Simulation summary

compound, symmetry, case, method, remark, result
La₅Sn₃O, "Fmmm, no. 69", "S_O center, 1 in 4", SOGGA, doubtful: it includes the strain energy of another functional's geometry, ΔE_sub 3.00 eV
HfZr₂S₆, "R3̄, no. 148", "Sn_Hf center, 1 in 4", r²SCAN+D3(BJ), -, calculated widest band gap in the vicinity of the Fermi level 0.952 eV; calculated occupied-unoccupied gap 0.952 eV
Ti₂VO₄(100) surface, "Fdd2, no. 43", 7.1 Å film, SevenNet-l3i5 (machine-learned potential), -, specific surface energy 1.12 J/m^2
VNi₂Zn(110) surface, "P4/mmm, no. 123", 3.6 Å film, mBEEF, -, calculated band gap 0.00 eV
Zr₂TiRh₃(001) surface, "Immm, no. 71", 7.3 Å film, HSE06 hybrid DFT, -, electron work function 3.89 eV
Nb₄Fe₂NiPtSn₄, "I4̄, no. 82", -, r2SCAN meta-GGA, -, electron band mass 0.82 m_0
TiWMoAl, "F4̄3m, no. 216", "neutral Ti_Al center, 32-atom cell, from the pure elements", PET-OMat-S (machine-learned potential), -, E_f -0.14 eV
Hf₃TiS₃Se₅, "Pm, no. 6", -, r²SCAN+D3(BJ), -, V/N 23.4 Å^3/atom
BaBi₂O₆(010) surface, "Fddd, no. 70", 8.1 Å film, MACE-MPA-0 (machine-learned potential), -, specific surface energy 0.61 J/m^2
HfSnS₂Te₂, "P3m1, no. 156", "neutral Vac_Sn center (next to 6 S), 36-atom cell, from the pure elements", r²SCAN+D3(BJ), doubtful: it includes the strain energy of another functional's geometry, E_f 6.53 eV
Mo₄S₂Se₃Te₃, "P1, no. 1", "neutral Vac_Se center (site 1 of 3), 24-atom cell", r²SCAN+rVV10, -, average displacement of first-nearest-neighbor atoms away from the defect site -0.039 angstrom; largest displacement of a host atom 0.127 angstrom
Ta₂Nb₂Ru(001) surface, "I4/mmm, no. 139", 16.3 Å film, HSE06 hybrid DFT, -, N(E) within ~0.2 eV of EF 0.870 states/eV per atom